Calculated properties

Within harmonic transition-state theory on r2SCAN+rVV10//rev-vdW-DF2, hydrogen transfer from adsorbed CH3CCHC to the Si-terminated HfSi(210) surface (b < c < a setting) to form adsorbed CH2CCHC (remark: the same calculation in rev-vdW-DF2 missed its lab check on barriers) is found to have a base-10 logarithm of the forward reaction rate constant in s⁻¹ at 200 °C of 4.0, a base-10 logarithm of the forward reaction rate constant in s⁻¹ at 300 °C of 5.6, a base-10 logarithm of the forward reaction rate constant in s⁻¹ at 400 °C of 6.7 and a log10 of the reverse rate coefficient in s⁻¹ per surface site at 300 °C, for unit coverages of the reacting species of 7.9.

Within a mean-field microkinetic model on RPBE//rev-vdW-DF2 (worse than guessing on published processes), thermal ALD of CuAl2 on Al-terminated θ-CuAl2(001) from [Cu(iPr-amd)]2, then Al(CH3)3, then H2 (doses: 10 Pa for 2 s then 100 Pa for 10 s then 100 Pa for 10 s, with 5 s purges, iPr-amd: N,N'-diisopropylacetamidinate) (remark: this model missed its lab check; the precursor already loosens a ligand as it lands; the model has no sink for the precursor's carbon, so any that stays limits growth; saturation is unsure, as dense layers rebuild the surface; the cycles deposit an excess of the co-reactant's metal, with solid AlN favoured; the co-reactant alone keeps depositing its own metal) is found to have a net growth per cycle (GPC) of Cu at 400 °C of 0.0095 atoms/nm².

Within harmonic transition-state theory on RPBE//rev-vdW-DF2, the reaction SiH4* → SiH3* + H* on Ni/Si-terminated NiSi(111) precovered with 1.9 (Cp) per nm² (1.54 nm² cell) (remark: the surface itself rearranges; any barrier to entering the layer is left out) is found to have a log10 of the reactive sticking coefficient at 300 °C, neglecting site blocking by the layer of -4.9.

Ta at an interstitial site in wurtzite gallium(III) nitride (P6_3mc) (net spin 1 μB at charge +2 and 0 μB at charge +1, in a metastable form at charge +1) was studied in r²SCAN (remark: the same atoms are lower as another defect; one charge would lose its carrier to a band; such energies were too low in their lab check), where its vertical electron photoionization energy of the defect in charge state +1 equals 0.34 eV and its vertical emission energy for radiative hole capture at charge state +1 equals 2.03 eV.